- monoclinic CoNi₂Se₄ [C2/m], +1% biaxial strain in the (010) plane, other dimensions held: PBEsol+DMFT maximum long-time d-shell magnetic moment in the paramagnetic phase 0.249 Bohr magnetons, instantaneous d-shell moment (maximum over sites) 1.441 Bohr magnetons, mass enhancement m*/m 1.378
- rhombohedral HfTi₂Cr₂N₅ [R3m], +1.6% biaxial strain in the (0001) plane: PBEsol+DMFT maximum long-time d-shell magnetic moment in the paramagnetic phase 2.662 Bohr magnetons, instantaneous d-shell moment (maximum over sites) 2.945 Bohr magnetons
- hexagonal TiSe₂ [P6₃/mmc]: PBEsol+DMFT maximum long-time d-shell magnetic moment in the paramagnetic phase 0.037 Bohr magnetons, instantaneous d-shell moment (maximum over sites) 1.468 Bohr magnetons, mass enhancement m*/m 1.086
- CrMo3C2N2 [P3m1]: PBEsol+DMFT maximum long-time d-shell magnetic moment in the paramagnetic phase 0.149 Bohr magnetons, instantaneous d-shell moment (maximum over sites) 1.901 Bohr magnetons, mass enhancement m*/m 1.149
- orthorhombic NbNiPt [Pma2]: PBEsol+DMFT maximum long-time d-shell magnetic moment in the paramagnetic phase 0.297 Bohr magnetons, instantaneous d-shell moment (maximum over sites) 1.784 Bohr magnetons, mass enhancement m*/m 1.290
- ScFe5 [P6/mmm], +1.5% shear strain between [1-100] and [11-20]: PBEsol+DMFT maximum long-time d-shell magnetic moment in the paramagnetic phase 1.586 Bohr magnetons, instantaneous d-shell moment (maximum over sites) 2.262 Bohr magnetons, mass enhancement m*/m 3.598
- orthorhombic W₃Mo₄ [Fmm2], +1.6% uniaxial strain along [001]: PBEsol+DMFT maximum long-time d-shell magnetic moment in the paramagnetic phase 0.103 Bohr magnetons, instantaneous d-shell moment (maximum over sites) 1.753 Bohr magnetons, mass enhancement m*/m 1.065
- trigonal Pt₂NiAgAl₆ [P3m1]: PBEsol+DMFT maximum long-time d-shell magnetic moment in the paramagnetic phase 0.007 Bohr magnetons, instantaneous d-shell moment (maximum over sites) 0.941 Bohr magnetons, mass enhancement m*/m 1.028
- Lu2MnIr4As3 [P-4m2]: PBEsol+DMFT (remark: not the ground state) maximum long-time d-shell magnetic moment in the paramagnetic phase 2.824 Bohr magnetons, instantaneous d-shell moment (maximum over sites) 3.152 Bohr magnetons
- Ti2TaAl3 [Cmmm], -1.2% uniaxial strain along [100]: PBEsol+DMFT maximum long-time d-shell magnetic moment in the paramagnetic phase 0.215 Bohr magnetons, instantaneous d-shell moment (maximum over sites) 1.632 Bohr magnetons, mass enhancement m*/m 1.173
- TaV2C2 [R-3m]: PBEsol+DMFT maximum long-time d-shell magnetic moment in the paramagnetic phase 0.177 Bohr magnetons, instantaneous d-shell moment (maximum over sites) 1.779 Bohr magnetons, mass enhancement m*/m 1.213
- 1T-PdSe2 [P-3m1]: PBEsol+DMFT maximum long-time d-shell magnetic moment in the paramagnetic phase 0.025 Bohr magnetons, instantaneous d-shell moment (maximum over sites) 0.960 Bohr magnetons, mass enhancement m*/m 1.034
- rhombohedral CsCrTe₂ [R3m], at 2 GPa: PBEsol+DMFT maximum long-time d-shell magnetic moment in the paramagnetic phase 3.338 Bohr magnetons, instantaneous d-shell moment (maximum over sites) 3.541 Bohr magnetons
- trigonal CsMoTeO₆ [P312]: PBEsol+DMFT maximum long-time d-shell magnetic moment in the paramagnetic phase 0.389 Bohr magnetons, instantaneous d-shell moment (maximum over sites) 1.596 Bohr magnetons, mass enhancement m*/m 1.692
- trigonal RhSn₄ [P3₁21], -1% biaxial strain in the (11-20) plane: PBEsol+DMFT maximum long-time d-shell magnetic moment in the paramagnetic phase 0.000 Bohr magnetons, instantaneous d-shell moment (maximum over sites) 1.149 Bohr magnetons, mass enhancement m*/m 1.020
- hexagonal MnNiGe [P6₃/mmc]: PBEsol+DMFT maximum long-time d-shell magnetic moment in the paramagnetic phase 2.778 Bohr magnetons, instantaneous d-shell moment (maximum over sites) 3.128 Bohr magnetons
- cubic MoCr₄Al [F-43m], -0.75% uniaxial strain along [110]: PBEsol+DMFT maximum long-time d-shell magnetic moment in the paramagnetic phase 0.163 Bohr magnetons, instantaneous d-shell moment (maximum over sites) 1.937 Bohr magnetons, mass enhancement m*/m 1.223
- ZrFe2Ge [Fm-3m]: PBEsol+DMFT maximum long-time d-shell magnetic moment in the paramagnetic phase 0.112 Bohr magnetons, instantaneous d-shell moment (maximum over sites) 1.666 Bohr magnetons
- orthorhombic MnPt₄Cd₃ [Pmmm]: PBEsol+DMFT maximum long-time d-shell magnetic moment in the paramagnetic phase 4.102 Bohr magnetons, instantaneous d-shell moment (maximum over sites) 4.181 Bohr magnetons
- tetragonal CsNaLiNiO₂ [I-4m2]: PBEsol+DMFT maximum long-time d-shell magnetic moment in the paramagnetic phase 0.977 Bohr magnetons, instantaneous d-shell moment (maximum over sites) 1.129 Bohr magnetons
- trigonal Ba₃Nb₂TiO₉ [P-3m1]: PBEsol+DMFT maximum long-time d-shell magnetic moment in the paramagnetic phase 0.194 Bohr magnetons, instantaneous d-shell moment (maximum over sites) 1.457 Bohr magnetons, mass enhancement m*/m 1.251
- orthorhombic CrSCl [Pmmn], +0.5% biaxial strain in the (001) plane: PBEsol+DMFT maximum long-time d-shell magnetic moment in the paramagnetic phase 3.123 Bohr magnetons, instantaneous d-shell moment (maximum over sites) 3.321 Bohr magnetons
- trigonal PdNi₂ [P-3m1], -0.75% biaxial strain in the (0001) plane: PBEsol+DMFT maximum long-time d-shell magnetic moment in the paramagnetic phase 0.469 Bohr magnetons, instantaneous d-shell moment (maximum over sites) 1.050 Bohr magnetons, mass enhancement m*/m 2.682
- Al2Nb2C3 [C2/m]: PBEsol+DMFT maximum long-time d-shell magnetic moment in the paramagnetic phase 0.057 Bohr magnetons, instantaneous d-shell moment (maximum over sites) 1.677 Bohr magnetons, mass enhancement m*/m 1.062
- orthorhombic CrTe₂ [Pnnm]: PBEsol+DMFT (remark: not the ground state) maximum long-time d-shell magnetic moment in the paramagnetic phase 2.627 Bohr magnetons, instantaneous d-shell moment (maximum over sites) 3.038 Bohr magnetons
- tetragonal MnPd₅Si [P4/mmm]: PBEsol+DMFT maximum long-time d-shell magnetic moment in the paramagnetic phase 4.120 Bohr magnetons, instantaneous d-shell moment (maximum over sites) 4.200 Bohr magnetons
- hexagonal CrWPt₆ [P-6m2]: PBEsol+DMFT maximum long-time d-shell magnetic moment in the paramagnetic phase 3.763 Bohr magnetons, instantaneous d-shell moment (maximum over sites) 3.957 Bohr magnetons
- orthorhombic CaCu₃O₄ [Cmmm], -1.5% uniaxial strain along [010]: PBEsol+DMFT maximum long-time d-shell magnetic moment in the paramagnetic phase 0.466 Bohr magnetons, instantaneous d-shell moment (maximum over sites) 0.910 Bohr magnetons, mass enhancement m*/m 3.583
- rhombohedral NbS₂ [R3m]: PBEsol+DMFT maximum long-time d-shell magnetic moment in the paramagnetic phase 0.252 Bohr magnetons, instantaneous d-shell moment (maximum over sites) 1.695 Bohr magnetons, mass enhancement m*/m 1.145
- MgPd5In2 [I4/mmm]: PBEsol+DMFT maximum long-time d-shell magnetic moment in the paramagnetic phase 0.015 Bohr magnetons, instantaneous d-shell moment (maximum over sites) 0.607 Bohr magnetons, mass enhancement m*/m 1.016
- trigonal Fe₃Co₄Ga₂ [P-3m1]: PBEsol+DMFT maximum long-time d-shell magnetic moment in the paramagnetic phase 2.526 Bohr magnetons, instantaneous d-shell moment (maximum over sites) 2.745 Bohr magnetons
- PrNi5 [P6/mmm], +2.4% biaxial strain in the (0001) plane, other dimensions held: PBEsol+DMFT maximum long-time d-shell magnetic moment in the paramagnetic phase 0.189 Bohr magnetons, instantaneous d-shell moment (maximum over sites) 1.032 Bohr magnetons, mass enhancement m*/m 1.832